Simulation summary

trigonal MgBrCl (space group P3m1) was studied in HSE06, where its calculated band gap equals 5.86 eV.

Within r²SCAN+rVV10, NdCdOBr3 (space group R-3m) (remark: 4f moments left out) is found to have a net moment of 0.00 μB per atom.

tetragonal Ba2ZnMoO6 (space group P4/mmm) was studied in HSE06, where its density equals 6.46 g/cm³ and its energy above competing phases equals 153 meV/atom.

hexagonal Th3RhAl3Si2 (space group P-62m) was studied in r²SCAN, where its density equals 8.20 g/cm³, its energy above competing phases equals 51 meV/atom, its cohesive energy equals 5.55 eV/atom and its states at Fermi level equals 0.51 per eV per atom.

monoclinic Rb3MoN3 (space group C2/m) was studied in r²SCAN, where its energy of formation equals -0.44 eV per atom.

Within r²SCAN with spin-orbit coupling, trigonal SrSn2As2 (space group P-3m1) is found to have an inversion energy by r2SCAN (negative if inverted) of 0.18 eV.

hexagonal TaAu2 (space group P6/mmm) was studied in r²SCAN, where its energy of formation equals -0.04 eV per atom.

LuHBr (space group P4/nmm) was studied in r²SCAN+rVV10, where its volume equals 17.7 Å³ per atom.